We ran evGW@r2SCAN on monoclinic Ba$_3$SrZn$_2$As$_2$Sb$_2$ (Pm, #6) and found that its calculated band gap is 1.10 eV. We ran PET-OMat-S+D3(BJ) (machine-learned potential) on orthorhombic TeSe$_3$O$_8$ (Ama2, #40) (-2% uniaxial strain parallel to [010]) and found that its volume is 15.1 Å³/atom. We ran DFT (PBEsol) on orthorhombic Ag$_4$Al (Cmmm, #65) and found that its volume is 17.8 Å³/atom. We ran PET-OMat-S (machine-learned potential) on LuNiCuZn (R3m) and found that its shear modulus (Hill average) is 33.58 GPa, its Young's modulus (Hill average) is 88.69 GPa, its elastic constant C11 is 165.8 GPa, its elastic constant C12 is 81.67 GPa, its elastic constant C13 is 50.18 GPa and its elastic constant C33 is 92.70 GPa. We ran PET-OMat-S (machine-learned potential) on tetragonal Fe$_3$GaSi$_2$ (P4/mmm, #123) and found that its highest zone-centre vibration of the computed cell is 424.8 cm⁻¹. When monoclinic PoTeSe$_4$ (P2/m, #10) is calculated with vdW-DF2, the volume is 32.6 Å³/atom. We ran HISS+SOC on BaCaIrAgN (Imma) and found that its density of states within about 0.2 eV of the Fermi level is 0.396 states/eV per atom. We ran optB88-vdW on tetragonal CaWS$_4$ (I4$_1$/a, #88) and found that its volume is 24.3 Å³/atom. We ran DFT (PBEsol) on rhombohedral GdRhH$_6$ (R$\bar{3}$m, #166) and found that its mean electron effective mass is 2.12 m_e. We ran optB88-vdW on TiCr2Mn (F-43m) and found that its volume is 12.1 Å³/atom. When monoclinic Ba$_4$AsI$_5$ (C2/m, #12) is calculated with rev-vdW-DF2, the hole mass (harmonic mean over directions) is 0.691 m_e. When orthorhombic La$_2$AlSi$_2$ (Immm, #71) (in the La$_2$InSi$_2$ lattice) is calculated with PBEsol+D3(BJ), the density of states within about 0.2 eV of the Fermi level is 0.775 states/eV per atom. We ran optB88-vdW on WTaRh6 (P-6m2) and found that its density of states within about 0.2 eV of the Fermi level is 0.679 states/eV per atom. When orthorhombic Ca$_2$RhNiZn (Imm2, #44) (P = 3 GPa) is calculated with DFT-LDA, the calculated band gap is 0.00 eV. We ran DFT (PBEsol) on pyrochlore Lu$_2$V$_2$O$_7$ (-2.4% uniaxial strain parallel to [110]) (remark: without LO-TO splitting) and found that its highest zone-center phonon frequency is 681 cm-1. We ran r2SCAN+SOC on hexagonal MgTi$_2$B$_6$ (P6/mmm, #191) (in the MgSc$_2$B$_6$ lattice) and found that its calculated band gap is 0.00 eV.